SnCs2BrCl3I2 (Fmm2, no. 42) / rSCAN (remark: doubtful: it includes the strain energy of another functional's geometry) / energy of mixing from Cs2SnBr4I2 and Cs2SnCl4I2 in the I4/mmm structure: 1.897 meV/atom